Calculated properties

According to RPBE ΔSCF on r²SCAN+rVV10 geometries, a C atom (bonded to H and 2 N; C-N 1.34 Å) of intact adsorbed 1,2,4-triazole on O-precovered Ru(0001) (0.25 ML, hcp sites, 2×2) (surface coverage 0.99 nm⁻²) (remark: its lab check passed, but had no case like this) has a C 1s core-level binding energy (CLBE, Fermi-level reference, aligned to one measured peak) of 285.47 eV. According to ωB97M(2)//PBE0-D3(BJ), gaseous Mo(OMe)4 (remark: a ground state's spin is unsure) has a S–T gap (positive when the singlet is lower) of 14.1 kJ mol⁻¹. According to transition-state theory on r²SCAN+rVV10, the reaction O-H* + MoOCl4 → O-MoOCl3* + HCl at a full inhibitor layer of (dimethylamino)trimethylsilane (bound by SiMe3(NMe2) + H* → SiC3H9* + C2H7N; 2.8 per nm²), less one molecule per cell, on amorphous SiO2 with 4.1 OH per nm² (1.45 nm² cell, gas at 10 Pa) (remark: not checked against measurements; one patch of a glass that a learned potential made; the slab has a lower form; with estimated vibrations) has a log10(r_net / s⁻¹) per site at 250 °C, competing reactions neglected of -3.1, a log10(r_net / s⁻¹) per site at 400 °C, competing reactions neglected of -2.5 and a log10(r_net / s⁻¹) per site at 550 °C, competing reactions neglected of -2.1. At the PBEsol on r²SCAN+rVV10 geometries level, substitutional lanthanum at the Hf site in the 180° polarization domain wall lying on (010) in Pca2_1 HfO2 (with the tetragonal pattern reversed and the polar layers in register, which is locally Pbca, charge -1, defect at (0, 0, 0) of the non-polar parent's cell, one defect per 53 Å² of wall, wall moving with oxygen staying in its cation tetrahedron) (remark: not checked against measurements) shows an energy barrier for moving the defect-free domain wall over the same wall area of 1.937 eV.